α-quartz silicon dioxide, (0001) surface plane, 9.1 Å thick by r2SCAN (remark: doubtful: it includes the strain energy of another functional's geometry) → surface energy 2.58 J/m²; vs experiment: SiO2 (quartz, P3121): mean surface energy = 0.78 J/m² (powder)
L12 Pd3Sn (#221), (111) surface plane, 11.5 Å thick by CHGNet 0.3.0 (machine-learned potential) → surface energy 0.64 J/m²
bismuth antimonide (BiSb) (#11), (010) surface plane, 6.7 Å thick by PBE → surface energy 0.38 J/m²
β-cobalt monoaluminide, (110) surface plane, 6.0 Å thick by EAM (force field) → surface energy 2.83 J/m²
tantalum(V) oxide (Ta2O5) (#65), (110) surface plane, 11.0 Å thick by LDA → surface energy 0.85 J/m²
IrPtSi2 (#11), (001) surface plane, 6.1 Å thick by PBE → surface energy 1.75 J/m²
ordered In0.8Ga0.2P0.6Sb0.4 (#160), (11-20) surface plane, 4.3 Å thick by PBE (remark: doubtful: it includes the strain energy of another functional's geometry) → surface energy 0.32 J/m²
fcc copper, (001) surface plane, 7.1 Å thick by PBE+D3(BJ) → surface energy 2.35 J/m²; vs experiment: Cu (Fm-3m): mean surface energy = 1.67 J/m²
WMoSi4 (P4/mmm), (101) surface, 11.9 Å film by PET-MAD-S 1.6 (machine-learned potential) → surface energy 2.35 J/m²
LiNiCdIn (#216), (110) surface plane, 6.8 Å thick by PW91 (remark: doubtful: it includes the strain energy of another functional's geometry) → surface energy 0.98 J/m²
YSc2InN4 (#12), (010) surface plane, 4.9 Å thick by PBEsol → surface energy 2.56 J/m²
Ti3MoN2 (#44), (010) surface plane, 8.3 Å thick by optB88-vdW (remark: doubtful: it includes the strain energy of another functional's geometry) → surface energy 2.11 J/m²